First-principles data

[HSE06] SrMgAg2Zn2(11-20) surface in #164, 4.5 Å slab (remark: doubtful): average DOS within approximately ±0.2 eV of the Fermi level = 0.372 states/eV per atom
[r2SCAN] ZnCo3Te4O12 in #2 (remark: not the ground state; doubtful): m_e* = 4.52 m0